First-principles data

ordered HfS1.75Se0.25 (R3m, no. 160) by optB88-vdW (remark: doubtful: it includes the strain energy of another functional's geometry) -> formation energy -1.81 eV per atom
Rh5B4 (P63/mmc), -1.2% biaxial strain in the (10-10) plane by DFT (PBEsol) -> electronic DOS in a window of about ±0.4 eV centered on the Fermi energy 0.323 states/eV per atom, strain energy Es 3.094 meV/atom, mean in-plane stress (negative in compression) -3.959 GPa
WSiC2 (P3m1, no. 156), biaxially strained by -0.75% in the (0001) plane by DFT (PBEsol) -> a-axis lattice constant 3.066 Å, cell parameter along the c axis 22.27 Å, crystal density 8.647 g/cc, mean NN distance 1.926 Å, smallest first-neighbour distance of tungsten 1.973 Å, longest W bond length in the first coordination shell 2.104 Å
ordered Hf0.25Ti0.75O2 (Immm, no. 71), uniaxial strain ε = -0.75% along [010] by DFT (PBE) (remark: doubtful) -> CBM effective mass 1.05 m_0